r2SCAN with half a core hole gives an O atom (neighbours In at 2.23 Å (which has 6 O), In at 2.23 Å (6 O), In at 2.23 Å (6 O)) in amorphous In-Ga-Zn oxide (In:Ga:Zn = 4:1:1) (defect-free, quenched sample 7, 1 eV broadening, energy scale calibrated to ZnO's measured peak) (remark: such values missed their lab check; a learned potential made the glass) an E_onset (O K-edge, σ = 0.25 Mb) of 530.66 eV, a centre of gravity of the oxygen K-edge X-ray absorption spectrum over 528–548 eV of 537.66 eV, an E_peak (O K-edge XAS, peak 1 of 3) of 532.9 eV, an O K-edge absorption peak energy (2nd of 3 peaks) of 535.7 eV and an energy position of peak 3 of 3 in the O K-edge absorption spectrum of 539.4 eV. r2SCAN with a full core hole predicts that an O atom (neighbours In at 2.11 Å (which has 4 O), In at 2.16 Å (5 O), In at 2.30 Å (5 O), In at 2.42 Å (6 O)) in amorphous InGaZnO_x (In/Ga/Zn molar ratio 10/1/1) (pristine structure from quench run 6, 1 eV line broadening, absolute energy scale set by the measured peak of ZnO) (remark: such values missed their lab check; a learned potential made the glass) has an E_onset (O K-edge, σ = 0.25 Mb) of 530.94 eV, a centre of gravity of the oxygen K-edge X-ray absorption spectrum over 528–548 eV of 538.03 eV, an E_peak (O K-edge XAS, peak 1 of 2) of 532.8 eV and an O K-edge absorption peak energy (2nd of 2 peaks) of 538.1 eV. r2SCAN with a full core hole gives an O atom (neighbours Zn at 1.89 Å (which has 3 O), In at 2.20 Å (6 O), In at 2.23 Å (6 O), In at 2.25 Å (6 O)) in amorphous InGaZnO_x (In/Ga/Zn molar ratio 3/1/1) (pristine structure from quench run 5, 1 eV line broadening, absolute energy scale set by the measured peak of ZnO) (remark: such values missed their lab check; a learned potential made the glass) an E_onset (O K-edge, σ = 0.25 Mb) of 532.20 eV, a centre of gravity of the oxygen K-edge X-ray absorption spectrum over 528–548 eV of 537.81 eV, an E_peak (O K-edge XAS, peak 1 of 2) of 534.3 eV and an O K-edge absorption peak energy (2nd of 2 peaks) of 538.5 eV. LAK with a full core hole on r2SCAN geometries predicts that an O atom (neighbours Ga at 1.86 Å (which has 4 O), Zn at 2.01 Å (4 O), Zn at 2.06 Å (4 O), Zn at 2.15 Å (4 O); 2.42 Å from the defect) at an O vacancy (charge +2; the missing O was bonded to 2 Ga and 1 Zn; nearest metals Zn at 1.9 Å, Ga at 2.5 Å, Ga at 2.8 Å, Ga at 2.8 Å and Ga at 3.2 Å) in a-Ga-Zn-O (cation ratio Ga:Zn = 2:1) (convolved with a 1 eV broadening function, energies calibrated on the observed peak of ZnO) (remark: such values missed their lab check; a learned potential made the glass) has an E_onset (O K-edge, σ = 0.25 Mb) of 532.43 eV, a centre of gravity of the oxygen K-edge X-ray absorption spectrum over 528–548 eV of 538.33 eV, an E_peak (O K-edge XAS, peak 1 of 3) of 533.8 eV, an O K-edge absorption peak energy (2nd of 3 peaks) of 536.6 eV and an energy position of peak 3 of 3 in the O K-edge absorption spectrum of 540.8 eV. r2SCAN with half a core hole predicts that an O atom (neighbours Ga at 1.83 Å (which has 4 O), Ga at 1.89 Å (4 O), Zn at 2.18 Å (5 O), In at 2.50 Å (6 O); 3.86 Å from the defect) at an O vacancy (charge +2; the missing O was bonded to 3 Ga; nearest metals Ga at 1.9 Å, Ga at 2.1 Å, Ga at 2.4 Å, Ga at 3.3 Å and Ga at 3.3 Å) in amorphous In-Ga-Zn oxide (In:Ga:Zn = 1:3:2) (1 eV broadening, energy scale calibrated to ZnO's measured peak) (remark: such values missed their lab check; a learned potential made the glass; includes a lasting rearrangement of the glass) has an E_onset (O K-edge, σ = 0.25 Mb) of 532.48 eV, a centre of gravity of the oxygen K-edge X-ray absorption spectrum over 528–548 eV of 538.75 eV, an E_peak (O K-edge XAS, peak 1 of 3) of 535.1 eV, an O K-edge absorption peak energy (2nd of 3 peaks) of 537.6 eV and an energy position of peak 3 of 3 in the O K-edge absorption spectrum of 540.9 eV. r2SCAN with half a core hole gives an O atom (neighbours Ga at 1.90 Å (which has 4 O), Zn at 1.97 Å (4 O), Zn at 2.03 Å (3 O), In at 2.17 Å (5 O); 2.61 Å from the defect) at an O vacancy (charge 0; the missing O was bonded to 1 Ga and 3 Zn; nearest metals Ga at 1.6 Å, Zn at 1.7 Å, Zn at 1.8 Å, Zn at 2.7 Å and Zn at 3.0 Å) in amorphous InGaZnO_x (In/Ga/Zn molar ratio 1/3/6) (convolved with a 1 eV broadening function, energies calibrated on the observed peak of ZnO) (remark: such values missed their lab check; a learned potential made the glass) an E_onset (O K-edge, σ = 0.25 Mb) of 532.43 eV, a centre of gravity of the oxygen K-edge X-ray absorption spectrum over 528–548 eV of 538.95 eV, an E_peak (O K-edge XAS, peak 1 of 3) of 535.0 eV, an O K-edge absorption peak energy (2nd of 3 peaks) of 539.3 eV and an energy position of peak 3 of 3 in the O K-edge absorption spectrum of 543.8 eV. LAK with a full core hole on r2SCAN geometries predicts that an O atom (neighbours Ga at 1.85 Å (which has 4 O), Zn at 1.91 Å (4 O), Zn at 1.98 Å (4 O), Zn at 2.40 Å (4 O)) in a-Ga-Zn-O (cation ratio Ga:Zn = 1:5) (pristine structure from quench run 5, 1 eV line broadening, absolute energy scale set by the measured peak of ZnO) (remark: such values missed their lab check; a learned potential made the glass) has an E_onset (O K-edge, σ = 0.25 Mb) of 532.29 eV, a centre of gravity of the oxygen K-edge X-ray absorption spectrum over 528–548 eV of 538.79 eV, an E_peak (O K-edge XAS, peak 1 of 4) of 534.1 eV, an O K-edge absorption peak energy (2nd of 4 peaks) of 538.0 eV, an energy position of peak 3 of 4 in the O K-edge absorption spectrum of 541.9 eV and a location of the 4th of 4 maxima in the O K-edge absorption cross-section of 546.3 eV. r2SCAN with half a core hole predicts that an O atom (neighbours Ga at 1.88 Å (which has 4 O), Ga at 1.95 Å (5 O), Ga at 1.95 Å (4 O); 3.85 Å from the defect) at an O vacancy (charge 0; the missing O was bonded to 2 Ga and 1 Zn; nearest metals Ga at 1.5 Å, Ga at 1.6 Å, Zn at 2.7 Å, Ga at 3.0 Å and Ga at 3.5 Å) in amorphous InGaZnO_x (In/Ga/Zn molar ratio 1/4/1) (convolved with a 1 eV broadening function, energies calibrated on the observed peak of ZnO) (remark: such values missed their lab check; a learned potential made the glass) has an E_onset (O K-edge, σ = 0.25 Mb) of 532.92 eV, a centre of gravity of the oxygen K-edge X-ray absorption spectrum over 528–548 eV of 538.81 eV and an O K-edge absorption peak energy (single peak) of 535.9 eV. r2SCAN with a full core hole gives an O atom (neighbours Zn at 1.98 Å (which has 4 O), Zn at 1.99 Å (5 O), In at 2.12 Å (6 O), In at 2.26 Å (5 O)) in amorphous InGaZnO_x (In/Ga/Zn molar ratio 3/1/2) (pristine structure from quench run 6, 1 eV line broadening, absolute energy scale set by the measured peak of ZnO) (remark: such values missed their lab check; a learned potential made the glass) an E_onset (O K-edge, σ = 0.25 Mb) of 531.88 eV, a centre of gravity of the oxygen K-edge X-ray absorption spectrum over 528–548 eV of 538.35 eV, an E_peak (O K-edge XAS, peak 1 of 3) of 535.3 eV, an O K-edge absorption peak energy (2nd of 3 peaks) of 537.6 eV and an energy position of peak 3 of 3 in the O K-edge absorption spectrum of 543.4 eV. r2SCAN with a full core hole predicts that an O atom (neighbours Ga at 1.86 Å (which has 4 O), In at 2.14 Å (5 O), In at 2.17 Å (5 O); 2.06 Å from the defect) at an O vacancy (charge +2; the missing O was bonded to 3 In; nearest metals In at 2.0 Å, In at 2.3 Å, In at 2.4 Å, Ga at 3.1 Å and Ga at 3.4 Å) in amorphous In-Ga-Zn oxide (In:Ga:Zn = 3:2:1) (1 eV broadening, energy scale calibrated to ZnO's measured peak) (remark: such values missed their lab check; a learned potential made the glass) has an E_onset (O K-edge, σ = 0.25 Mb) of 531.71 eV, a centre of gravity of the oxygen K-edge X-ray absorption spectrum over 528–548 eV of 538.46 eV, an E_peak (O K-edge XAS, peak 1 of 3) of 533.7 eV, an O K-edge absorption peak energy (2nd of 3 peaks) of 539.6 eV and an energy position of peak 3 of 3 in the O K-edge absorption spectrum of 542.3 eV. r2SCAN with half a core hole gives an O atom (neighbours In at 2.11 Å (which has 5 O), In at 2.14 Å (5 O), In at 2.25 Å (5 O), In at 2.55 Å (5 O); 2.35 Å from the defect) at an O vacancy (charge +2; the missing O was bonded to 3 In; nearest metals In at 2.2 Å, In at 2.3 Å, In at 2.4 Å, Ga at 3.6 Å and Ga at 3.8 Å) in a-In-Ga-O (cation ratio In:Ga = 3:1) (convolved with a 1 eV broadening function, energies calibrated on the observed peak of ZnO) (remark: such values missed their lab check; a learned potential made the glass; includes a lasting rearrangement of the glass) an E_onset (O K-edge, σ = 0.25 Mb) of 531.32 eV, a centre of gravity of the oxygen K-edge X-ray absorption spectrum over 528–548 eV of 537.88 eV, an E_peak (O K-edge XAS, peak 1 of 2) of 533.4 eV and an O K-edge absorption peak energy (2nd of 2 peaks) of 538.5 eV. r2SCAN with half a core hole predicts that an O atom (neighbours Ga at 1.82 Å (which has 4 O), In at 2.15 Å (6 O), In at 2.16 Å (6 O), In at 2.56 Å (6 O)) in a-In-Ga-O (cation ratio In:Ga = 2:1) (pristine structure from quench run 5, 1 eV line broadening, absolute energy scale set by the measured peak of ZnO) (remark: such values missed their lab check; a learned potential made the glass) has an E_onset (O K-edge, σ = 0.25 Mb) of 531.96 eV, a centre of gravity of the oxygen K-edge X-ray absorption spectrum over 528–548 eV of 539.08 eV, an E_peak (O K-edge XAS, peak 1 of 3) of 533.7 eV, an O K-edge absorption peak energy (2nd of 3 peaks) of 536.0 eV and an energy position of peak 3 of 3 in the O K-edge absorption spectrum of 539.7 eV. r2SCAN with half a core hole predicts that an O atom (neighbours Ga at 1.83 Å (which has 4 O), Ga at 1.84 Å (4 O), Zn at 1.95 Å (4 O), Zn at 2.33 Å (5 O)) in a-Ga-Zn-O (cation ratio Ga:Zn = 1:1) (pristine structure from quench run 6, 1 eV line broadening, absolute energy scale set by the measured peak of ZnO) (remark: such values missed their lab check; a learned potential made the glass) has an E_onset (O K-edge, σ = 0.25 Mb) of 533.10 eV, a centre of gravity of the oxygen K-edge X-ray absorption spectrum over 528–548 eV of 539.56 eV, an E_peak (O K-edge XAS, peak 1 of 2) of 537.6 eV and an O K-edge absorption peak energy (2nd of 2 peaks) of 542.3 eV. LAK with a full core hole on r2SCAN geometries predicts that an O atom (of a hydroxyl; neighbours Ga at 1.95 Å (which has 4 O), Ga at 1.99 Å (5 O); H at 0.977 Å; 0.98 Å from the defect) at interstitial H (charge +1; as a hydroxyl; nearest metals Ga at 2.5 Å, Ga at 2.5 Å, Zn at 2.6 Å, Zn at 2.9 Å and Ga at 3.1 Å) in a-Ga-Zn-O (cation ratio Ga:Zn = 5:1) (convolved with a 1 eV broadening function, energies calibrated on the observed peak of ZnO) (remark: such values missed their lab check; a learned potential made the glass) has an E_onset (O K-edge, σ = 0.25 Mb) of 533.98 eV, a centre of gravity of the oxygen K-edge X-ray absorption spectrum over 528–548 eV of 539.27 eV, an E_peak (O K-edge XAS, peak 1 of 2) of 535.8 eV and an O K-edge absorption peak energy (2nd of 2 peaks) of 539.0 eV. r2SCAN with a full core hole predicts that an O atom (neighbours Ga at 1.86 Å (which has 4 O), In at 2.09 Å (5 O), In at 2.21 Å (6 O)) in low-density a-InGaZnO₄ (ρ = 4.75 g/cm³) (pristine structure from quench run 8, 1 eV line broadening, absolute energy scale set by the measured peak of ZnO) (remark: such values missed their lab check; a learned potential made the glass) has an E_onset (O K-edge, σ = 0.25 Mb) of 531.42 eV, a centre of gravity of the oxygen K-edge X-ray absorption spectrum over 528–548 eV of 538.14 eV, an E_peak (O K-edge XAS, peak 1 of 2) of 534.4 eV and an O K-edge absorption peak energy (2nd of 2 peaks) of 538.4 eV. r2SCAN with a full core hole gives an O atom (neighbours Ga at 1.89 Å (which has 4 O), Ga at 1.90 Å (4 O), Zn at 2.07 Å (4 O)) in a-Ga-Zn-O (cation ratio Ga:Zn = 1:2) (pristine structure from quench run 7, 1 eV line broadening, absolute energy scale set by the measured peak of ZnO) (remark: such values missed their lab check; a learned potential made the glass) an E_onset (O K-edge, σ = 0.25 Mb) of 532.49 eV, a centre of gravity of the oxygen K-edge X-ray absorption spectrum over 528–548 eV of 538.47 eV, an E_peak (O K-edge XAS, peak 1 of 3) of 534.2 eV, an O K-edge absorption peak energy (2nd of 3 peaks) of 537.0 eV and an energy position of peak 3 of 3 in the O K-edge absorption spectrum of 546.7 eV. r2SCAN with half a core hole gives an O atom (neighbours In at 2.07 Å (which has 5 O), In at 2.08 Å (5 O), In at 2.09 Å (5 O)) in amorphous InGaZnO_x (In/Ga/Zn molar ratio 2/1/2) (pristine structure from quench run 5, 1 eV line broadening, absolute energy scale set by the measured peak of ZnO) (remark: such values missed their lab check; a learned potential made the glass) an E_onset (O K-edge, σ = 0.25 Mb) of 531.13 eV, a centre of gravity of the oxygen K-edge X-ray absorption spectrum over 528–548 eV of 538.80 eV, an E_peak (O K-edge XAS, peak 1 of 3) of 533.0 eV, an O K-edge absorption peak energy (2nd of 3 peaks) of 539.3 eV and an energy position of peak 3 of 3 in the O K-edge absorption spectrum of 546.0 eV. r2SCAN with a full core hole predicts that an O atom (neighbours Zn at 1.90 Å (which has 4 O), Zn at 1.95 Å (4 O), Zn at 1.97 Å (4 O), Zn at 2.05 Å (4 O)) in amorphous In-Zn oxide (In:Zn = 1:3) (defect-free, quenched sample 7, 1 eV broadening, energy scale calibrated to ZnO's measured peak) (remark: such values missed their lab check; a learned potential made the glass) has an E_onset (O K-edge, σ = 0.25 Mb) of 532.20 eV, a centre of gravity of the oxygen K-edge X-ray absorption spectrum over 528–548 eV of 538.77 eV, an E_peak (O K-edge XAS, peak 1 of 2) of 535.6 eV and an O K-edge absorption peak energy (2nd of 2 peaks) of 540.4 eV. r2SCAN with half a core hole gives the mean spectrum of 8 random O atoms in amorphous In-Ga oxide (In:Ga = 1:2) (defect-free, quenched sample 8, 1 eV broadening, energy scale calibrated to ZnO's measured peak) (remark: such values missed their lab check; a learned potential made the glass) an E_onset (O K-edge, σ = 0.25 Mb) of 532.49 eV, a centre of gravity of the oxygen K-edge X-ray absorption spectrum over 528–548 eV of 539.16 eV and an O K-edge absorption peak energy (single peak) of 537.3 eV. LAK with a full core hole on r2SCAN geometries predicts that an O atom (neighbours Ga at 1.84 Å (which has 4 O), Zn at 1.87 Å (4 O), In at 2.19 Å (6 O); 2.65 Å from the defect) at an O vacancy (charge +2; the missing O was bonded to 2 In and 1 Zn; nearest metals In at 2.3 Å, In at 2.5 Å, Zn at 2.8 Å, Ga at 2.9 Å and Ga at 3.0 Å) in amorphous InGaZnO_x (In/Ga/Zn molar ratio 2/1/3) (convolved with a 1 eV broadening function, energies calibrated on the observed peak of ZnO) (remark: such values missed their lab check; a learned potential made the glass) has an E_onset (O K-edge, σ = 0.25 Mb) of 531.89 eV, a centre of gravity of the oxygen K-edge X-ray absorption spectrum over 528–548 eV of 538.45 eV, an E_peak (O K-edge XAS, peak 1 of 2) of 534.2 eV and an O K-edge absorption peak energy (2nd of 2 peaks) of 545.1 eV. r2SCAN with a full core hole gives an O atom (neighbours In at 2.10 Å (which has 6 O), In at 2.18 Å (5 O), In at 2.21 Å (5 O), In at 2.24 Å (6 O)) in amorphous In2O3 (defect-free, quenched sample 7, 1 eV broadening, energy scale calibrated to ZnO's measured peak) (remark: such values missed their lab check; a learned potential made the glass) an E_onset (O K-edge, σ = 0.25 Mb) of 531.57 eV, a centre of gravity of the oxygen K-edge X-ray absorption spectrum over 528–548 eV of 538.26 eV, an E_peak (O K-edge XAS, peak 1 of 3) of 533.9 eV, an O K-edge absorption peak energy (2nd of 3 peaks) of 536.5 eV and an energy position of peak 3 of 3 in the O K-edge absorption spectrum of 543.2 eV. r2SCAN with half a core hole predicts that an O atom (neighbours In at 2.09 Å (which has 5 O), In at 2.11 Å (6 O), In at 2.15 Å (6 O)) in a-In-Zn-O (cation ratio In:Zn = 5:1) (pristine structure from quench run 4, 1 eV line broadening, absolute energy scale set by the measured peak of ZnO) (remark: such values missed their lab check; a learned potential made the glass) has an E_onset (O K-edge, σ = 0.25 Mb) of 530.63 eV, a centre of gravity of the oxygen K-edge X-ray absorption spectrum over 528–548 eV of 538.32 eV, an E_peak (O K-edge XAS, peak 1 of 2) of 533.5 eV and an O K-edge absorption peak energy (2nd of 2 peaks) of 539.7 eV. LAK with a full core hole on r2SCAN geometries gives an O atom (neighbours Zn at 1.94 Å (which has 4 O), Zn at 1.97 Å (3 O), Zn at 2.07 Å (4 O), Zn at 2.17 Å (5 O); 2.73 Å from the defect) at an O vacancy (charge +2; the missing O was bonded to 1 In and 3 Zn; nearest metals Zn at 2.0 Å, Zn at 2.2 Å, In at 2.4 Å, Zn at 2.7 Å and Zn at 3.3 Å) in a-In-Zn-O (cation ratio In:Zn = 1:2) (convolved with a 1 eV broadening function, energies calibrated on the observed peak of ZnO) (remark: such values missed their lab check; a learned potential made the glass; includes a lasting rearrangement of the glass) an E_onset (O K-edge, σ = 0.25 Mb) of 531.10 eV, a centre of gravity of the oxygen K-edge X-ray absorption spectrum over 528–548 eV of 538.25 eV, an E_peak (O K-edge XAS, peak 1 of 3) of 533.1 eV, an O K-edge absorption peak energy (2nd of 3 peaks) of 537.5 eV and an energy position of peak 3 of 3 in the O K-edge absorption spectrum of 540.9 eV. r2SCAN with a full core hole predicts that an O atom (neighbours In at 2.07 Å (which has 5 O), In at 2.13 Å (6 O), In at 2.24 Å (6 O), In at 2.29 Å (5 O)) in amorphous InGaZnO_x (In/Ga/Zn molar ratio 2/1/1) (pristine structure from quench run 5, 1 eV line broadening, absolute energy scale set by the measured peak of ZnO) (remark: such values missed their lab check; a learned potential made the glass) has an E_onset (O K-edge, σ = 0.25 Mb) of 531.62 eV, a centre of gravity of the oxygen K-edge X-ray absorption spectrum over 528–548 eV of 538.40 eV, an E_peak (O K-edge XAS, peak 1 of 2) of 533.1 eV and an O K-edge absorption peak energy (2nd of 2 peaks) of 538.7 eV.